Zr3SSe3Te2 [P3m1]
functional: r²SCAN+SOC
electronic density of states near the Fermi level (within about 0.4 eV): 0.215 states/eV per atom

D0c AlPt3, Mo at the Al position (Mo_Al), 1 in 8
functional: DFT-PBEsol
electronic density of states near the Fermi level (within about 0.4 eV): 0.528 states/eV per atom